Calculated properties

CoCuAl2 (P4/mmm) / r2SCAN / volume 12.2 Å3/atom
WZ InP(11-20), 10.4 Å thick / HSE06@PBE / ionisation energy 5.69 eV [expt.: InP (phase not stated): ionisation energy 5.69 eV (photothreshold)]
CoWP(010) (Pnma), 3.8 Å thick / PBE / work function 4.54 eV
Ga2AlP2As (P3m1) / PET-MAD-S 1.6 (machine-learned potential) / stiffness matrix element C44 40.32 GPa
Pd(110) (Fm-3m), 12.3 Å thick / PET-MAD-S 1.6 (machine-learned potential) / surface energy per unit area 1.85 J/m² [expt.: Pd (fcc, Fm-3m): mean surface energy 2.1 J/m²]
WMoN2(11-20) (P3m1), 8.8 Å thick / PBE / density of states N(E) averaged over approximately E_F ± 0.2 eV 0.571 states/eV per atom
Cs2SiCl5F (I4mm) / LDA / ΔE_f -2.09 eV/atom
Na3AgGe2S6 (P1) / PBEsol / electron band mass 0.32 mₑ
Hg2SSe (P3m1) / PBEsol / volume 27.2 Å3/atom
Ta2NbC3 (I4/mmm), N substituting for C (next to 4 Nb and 2 Ta), 1 in 15 / PBEsol / a 3.138 Å / lattice parameter c 13.32 Å / avg. dopant–NN distance (6 neighbors) 2.252 Å / volume change per atom -0.250 %
La4Ag8Mg3In (Pm-3m) / PET-MAD-S 1.6 (machine-learned potential) / compression modulus 59 GPa
InGaPSb (R3m), point defect Ge_Ga, 1 out of 7 / PBE / density of states N(E) averaged over approximately E_F ± 0.4 eV 0.181 states/eV per atom
BaGeF6(11-20) (R-3m), 7.5 Å thick / HSE06@PBE / theoretical band gap E_g 8.08 eV
Mg2PBr(11-20) (R3m), 4.2 Å thick / SCAN (remark: doubtful: it includes the strain energy of another functional's geometry) / surface energy per unit area 0.38 J/m²
HfSiC2(11-20) (P3m1), 8.3 Å thick / LDA / CBM depth below vacuum 2.90 eV
IrNiGe2(010) (P21/m), 7.2 Å thick / PET-OMat-S (machine-learned potential) / surface energy per unit area 1.41 J/m²
Zr2SnSiO8 (P-1) / r2SCAN / ΔE_f -2.91 eV/atom
BaCuTeF(100) (P4/nmm), 8.6 Å thick / LDA / CBM depth below vacuum 2.17 eV
3R-LaCuO2, point defect F_O, 1 out of 16 / PBE (remark: doubtful) / net spin magnetization integrated over the cell 0.481 Bohr magnetons / largest on-site spin moment 0.062 Bohr magnetons
CoCu5 (P-3m1), Pd substituting for Cu (site 1 of 3), 5% Pd / rev-vdW-DF2 / density of states N(E) averaged over approximately E_F ± 0.4 eV 0.572 states/eV per atom / spin polarization near the Fermi level -41.94 % / net spin magnetization integrated over the cell 6.385 Bohr magnetons / largest on-site spin moment 1.570 Bohr magnetons
MgV2O6 (C2/m), (110) surface, 6.4 Å film / LDA / theoretical direct gap E_g,dir 2.683 eV
HfCoSi(110) (F-43m), 4.1 Å thick / PBE / work function 3.49 eV
CdI2-type HfS2, 2D slab, layer count 3 / r2SCAN / electron band mass 0.45 mₑ
SnGe2Se2Te (P3m1), point defect In_Sn, 1 out of 4 / PBE / a 4.114 Å / lattice parameter c 10.80 Å / avg. dopant–NN distance (3 neighbors) 2.933 Å / volume change per atom -0.850 %
HfSn3O8 (C2/m), neutral Sn vacancy (site 1 of 2), 36-atom cell / PBEsol / average outward relaxation of the first-neighbor shell around the defect 0.122 Å / maximum atomic displacement in the host lattice 0.252 Å
HfSi7C8 (Pm), neutral point defect v_C (site 7 of 8), 32-atom host supercell / r2SCAN (remark: doubtful: the moment doesn't fit the electron count, so bands are partly filled on this k-mesh) / net spin magnetization integrated over the cell 0.625 Bohr magnetons / largest on-site spin moment 0.034 Bohr magnetons
ScAlN2(11-20) (R-3m), 7.6 Å thick / PBE / CBM depth below vacuum 2.97 eV
In2SeS (C2/m), 2D slab, layer count 2 / PBE0@PBE / theoretical direct gap E_g,dir 3.025 eV
TaW, (010)-oriented slab, film thickness ~12 Å, {110}-oriented with respect to the parent cubic axes, Ti in place of the outermost Ta / PBE / mean nearest-neighbor separation 2.735 Å / thickness t measured between outermost atomic centres 9.148 Å / substituent–host nearest-neighbor distance in the film 2.775 Å
HgZnSSe (R3m) / Stillinger-Weber (force field) / G_VRH 28.27 GPa / VRH-averaged elastic modulus E 74.82 GPa / stiffness matrix element C11 110.9 GPa / stiffness matrix element C12 51.20 GPa / stiffness matrix element C13 48.57 GPa / stiffness matrix element C33 117.2 GPa
V2MnFe (P4/mmm), neutral Mn vacancy, 32-atom cell, from the pure elements / MACE-MPA-0 (machine-learned potential) / energy of formation 2.51 eV
L12 NbZn3(111) (Pm-3m), 4.5 Å thick / PBEsol (remark: doubtful: it includes the strain energy of another functional's geometry) / surface energy per unit area 1.75 J/m²